transition-state theory on rev-vdW-DF2//r2SCAN+rVV10 predicts that (cyclopentadienyl)tris(dimethylamido)hafnium adsorbed on a full inhibitor layer of (dimethylamino)dimethyl(octyl)silane (bound by SiMe2(nOct)(NMe2) + H* → SiC10H23* + C2H7N; 2.8 per nm²), less one molecule per cell, on a-SiO$_2$ slab with 4.1 surface OH per nm² (in-plane cell area 1.45 nm²) (remark: not checked against measurements; a better pose may have been missed; one patch of a glass that a learned potential made; the reference layer relaxed to a lower form; the slab has a lower form; with estimated vibrations) has an Arrhenius activation energy of molecular desorption at 250 °C of 0.66 eV, a log10[k$_{des}$,mol (s⁻¹)] at 150 °C of 11.2 and a log10[k$_{des}$,mol (s⁻¹)] at 250 °C of 12.7.

transition-state theory on rev-vdW-DF2//r2SCAN+rVV10 gives trimethylgallium adsorbed on a full inhibitor layer of aniline (bound by aniline + OH* → C6H6N* + H2O; 4.2 per nm²) on a-HfO$_2$ slab with 6.7 surface OH per nm² (in-plane cell area 1.19 nm²) (remark: not checked against measurements; one patch of a glass that a learned potential made; with estimated vibrations) an Arrhenius activation energy of molecular desorption at 250 °C of 0.34 eV, a log10[k$_{des}$,mol (s⁻¹)] at 150 °C of 12.0 and a log10[k$_{des}$,mol (s⁻¹)] at 250 °C of 12.8.

transition-state theory on r2SCAN+rVV10 gives bis(hexafluoroacetylacetonato)copper adsorbed on a full inhibitor layer of aniline (bound by aniline → C6H6N* + ½ H2; 1.9 per nm²) on clean Ru(0001) (in-plane cell area 1.57 nm²) (remark: not checked against measurements; with estimated vibrations) an Arrhenius activation energy of molecular desorption at 250 °C of 2.43 eV, a log10 of the pre-exponential factor for molecular desorption in s⁻¹ at 250 °C of 21.3, a log10[k$_{des}$,mol (s⁻¹)] at 150 °C of -7.7, a log10[k$_{des}$,mol (s⁻¹)] at 250 °C of -2.1 and a log10[k$_{des}$,mol (s⁻¹)] at 350 °C of 1.6.

transition-state theory on rev-vdW-DF2//r2SCAN+rVV10 predicts that Mo(CO)6 adsorbed on a full inhibitor layer of 1,2,4-triazole (bound by triazole → C2H2N3* + ½ H2; 5.6 per nm²) on bare TiN(100) slab (in-plane cell area 1.78 nm²) (remark: not checked against measurements; with estimated vibrations) has an Arrhenius activation energy of molecular desorption at 250 °C of 0.43 eV, a log10[k$_{des}$,mol (s⁻¹)] at 150 °C of 11.3, a log10[k$_{des}$,mol (s⁻¹)] at 250 °C of 12.3 and a log10[k$_{des}$,mol (s⁻¹)] at 350 °C of 12.9.

transition-state theory on optB88-vdW//r2SCAN+rVV10 gives MoF6 adsorbed on a full inhibitor layer of (dimethylamino)trimethylsilane (bound by SiMe3(NMe2) → SiC5H14N* + ½ H2; 2.0 per nm²) on clean W(110) (in-plane cell area 1.48 nm²) (remark: not checked against measurements; with estimated vibrations) an Arrhenius activation energy of molecular desorption at 400 °C of 2.01 eV, a log10[k$_{des}$,mol (s⁻¹)] at 250 °C of -2.8, a log10[k$_{des}$,mol (s⁻¹)] at 400 °C of 1.5 and a log10[k$_{des}$,mol (s⁻¹)] at 550 °C of 4.3.